First-principles data

## Si(100)-(2×1), with one Cl on each dimer atom
HSE06+D3(BJ)//r²SCAN+rVV10 results
remark: a thin slab's edges, which may be those of its other face
valence band maximum relative to the vacuum level: -6.49 eV
conduction band minimum relative to the vacuum level: -4.80 eV

## bare amorphous HfO2
HSE06//r²SCAN+rVV10 results
remark: one small patch, and a learned potential made the glass; a thin slab's edges, which may be those of its other face
valence band edge energy on the absolute vacuum scale: -7.76 eV
conduction-band minimum (CBM) referenced to vacuum: -2.43 eV